At the r2SCAN meta-GGA level, a Zn atom (bonded to 4 O; to 5 O without the defect; 3.59 Å from the defect) at an O vacancy holding two H (charge +2; as one H on metal and a hydroxyl; the missing O was bonded to 3 In; nearest metals In at 2.0 Å, In at 2.1 Å, In at 2.3 Å, Zn at 3.1 Å and In at 3.2 Å) in InGaZnO$_{4}$ in the amorphous phase (remark: not checked against measurements; a learned potential made the glass; without the cell's charged background, about 0.2 eV higher per unit of positive charge; with the core hole its sign may differ) shows an initial-state zinc 1s core-electron binding energy minus its mean value in the film without defects of 0.12 eV and a ΔE$_{B}$(Zn 1s, initial state) with respect to the same site in the defect-free cell of 0.40 eV.